Calculated properties

Crystal, System, Theory, Remark, Heat of solution at saturation [eV], Change of volume [Å³ per solute atom], Solute moment [μB]
D019 Mn₃Sn, tungsten dissolved at low concentration, r2SCAN meta-GGA, it replaces Mn, 0.85, 0.2, 0.5